First-principles data

Task: estimate the r2SCAN with HSE06's shift result for amorphous Sb40Se55Te5 (remark: a learned potential made the glass).
Answer: refractive index n at λ = 1550 nm 3.396

Q: What does r2SCAN with HSE06's shift give for glassy Ge–Te (33 at.% Ge and 67 at.% Te) (remark: a learned potential made the glass)?
A: The refractive index n at λ = 1550 nm is 4.642.